{"compound": "(3-aminopropyl)triethoxysilane adsorbed on amorphous SiO2 with 2.1 OSiMe3 and 2.1 OH per nm²", "system": "undissociated, 0.69 molecules/nm²", "method": "r²SCAN+rVV10", "remark": "distant slab atoms move, so it may depend on the cell's size; one small patch, and a learned potential made the glass; the surface is metastable, as it has a lower form", "smallest H-acceptor separation among surface-donated O-H···N hydrogen bonds [angstrom]": 1.56}
{"compound": "SeEt2 adsorbed on hydroxylated α-Al2O3(0001), with 15.3 bridging OH per nm²", "system": "undissociated, 0.73 molecules/nm²", "method": "r²SCAN+rVV10", "smallest H-acceptor separation among surface-donated O-H···Se hydrogen bonds [angstrom]": 2.54}
{"compound": "iPrOH adsorbed on Si(100)-(2×1), with one NH2 and one H on each dimer, and every NH2 on the same side of the row", "system": "undissociated, 0.85 molecules/nm²", "method": "r²SCAN+rVV10", "minimum H-bond length, adsorbate O-H···N (H···acceptor distance) [angstrom]": 1.86, "largest change in oxygen-hydrogen bond length on adsorption [angstrom]": 0.023}